GFN1-xTB (tight binding) predicts that GeSi5C6 (P3m1) has a V/N of 11.4 A^3/atom.

Stillinger-Weber (force field) gives Zn2HgSeTe2 (P3m1) (at 4 GPa) (remark: without LO-TO splitting) a highest Γ-point phonon frequency of 321 cm^-1.

GFN1-xTB (tight binding) predicts that wurtzite AlAs (P63mc) (+1.5% uniaxial strain along [1-100], other dimensions held) has a minimum optical phonon frequency ω_min at the Γ point (imaginary modes negative) of 40.33 cm^-1.

PBE gives PbGe5 (P3m1) a calculated energy gap of 0.00 eV.